1. TiSn2PtS8 in P2/m, neutral S vacancy (next to 1 Pt and 2 Sn), 24-atom cell, from the pure elements: rVV10 formation energy E_f 1.6 eV